{"compound": "Ti2P2O9", "space_group": "P21/c, No. 14", "method": "DFT-r2SCAN", "hole mass (harmonic mean over directions) [m_e]": 6.266}
{"compound": "beryllium tin lead arsenide (Be2SnPbAs4)", "space_group": "I-4, No. 82", "method": "DFT-PBEsol", "volume [Å³/atom]": 22.5}
{"compound": "Pb4As2O", "space_group": "I4mm, No. 107", "method": "GAM", "formation energy [eV/atom]": -0.07}
{"compound": "Pb2SSe", "space_group": "R-3m, No. 166", "method": "DFT-r2SCAN", "volume [Å³/atom]": 28.0}